DFT results

When trigonal PbAs$_{2}$O$_{6}$ [P$\bar{3}$1m, #162] (under 2.5 GPa pressure) is calculated with PBEsol, the lattice constant a is 4.889 Å, the lattice constant c is 5.417 Å, the density is 6.708 g/cm³, the mean distance to the nearest neighbour is 1.918 Å, the shortest distance from O to its first shell of neighbours is 1.843 Å and the longest distance from O to its first shell of neighbours is 1.843 Å. In experiments on PbAs2O6 (P-31m) at ambient pressure, the density is 6.42 g/cm³ (288 K). In experiments on PbAs2O6 (PbSb2O6 type, P-31m) at ambient pressure, a = 4.87, c = 5.49 Å. We ran PBEsol on tetragonal HfTiVN$_{3}$ [I4mm, #107] and found that its lattice constant a is 3.032 Å, its lattice constant c is 12.91 Å, its density is 8.933 g/cm³, its mean distance to the nearest neighbour is 2.054 Å, its shortest distance from Ti to its first shell of neighbours is 1.994 Å and its longest distance from Ti to its first shell of neighbours is 2.289 Å. When MgZn3O4 [P3m1] (-3% uniaxial strain along [0001]) is calculated with PBEsol, the lattice constant a is 3.284 Å, the lattice constant c is 10.05 Å, the density is 5.030 g/cm³, the mean distance to the nearest neighbour is 1.969 Å, the shortest distance from Mg to its first shell of neighbours is 1.960 Å and the longest distance from Mg to its first shell of neighbours is 1.978 Å. When tetragonal HgBi$_{2}$TiO$_{6}$ [P4mm, #99] (under 2 GPa pressure) is calculated with PBE+D3(BJ), the lattice constant a is 5.306 Å, the lattice constant c is 5.275 Å, the density is 8.525 g/cm³, the mean distance to the nearest neighbour is 2.001 Å, the shortest distance from O to its first shell of neighbours is 1.781 Å and the longest distance from O to its first shell of neighbours is 2.056 Å.